First-principles data

Formula & Symmetry & Method & Voigt–Reuss–Hill shear modulus [GPa] & Hill Young's modulus EH [GPa] & Elastic modulus C11 [GPa] & Elastic modulus C12 [GPa] & Elastic modulus C44 [GPa] & Voigt-Reuss-Hill Poisson ratio ν_VRH \\
\hline
NbPdCu4 & F-43m & PET-OMat-S (machine-learned potential) & 73.68 & 192.1 & 258.5 & 114.9 & 74.94 & 0.303 \\